First-principles data

K2MgZnF6 (P4/mmm); r2SCAN+rVV10; ΔH_f: -3.26 eV per atom